Calculated properties

[transition-state theory on HSE06-D3(BJ)//r²SCAN+rVV10 with a CCSD(T) cluster correction] α-cristobalite SiO2(101) with a single-silanol density of 4.9 nm⁻², reaction O-SiH2I* + OH → O-SiHI* + H2O (hydrogen abstraction by a radical; following O-H* + SiH2I2 → O-SiH2I* + HI; the grafted Si is bonded to one O of the surface), 1.63 nm² surface cell (remark: not checked against measurements; a lower path may exist; depends by tenths of an eV on whether the radical is hydrogen-bonded; depends on whether the radical takes a hydrogen bond; the saddle may be that of another motion): log_10 r for barrier crossing from the gas phase (r in s⁻¹ per unoccupied site, p = 1 Torr, T = 200 °C) = 4.9, log_10 r for barrier crossing from the gas phase (r in s⁻¹ per unoccupied site, p = 1 Torr, T = 300 °C) = 4.8, log_10 r for barrier crossing from the gas phase (r in s⁻¹ per unoccupied site, p = 1 Torr, T = 400 °C) = 4.7, common logarithm of the rate coefficient in s⁻¹ for reaction from the adsorbed state at T = 100 °C = 11.0, common logarithm of the rate coefficient in s⁻¹ for reaction from the adsorbed state at T = 200 °C = 11.5, common logarithm of the rate coefficient in s⁻¹ for reaction from the adsorbed state at T = 300 °C = 11.8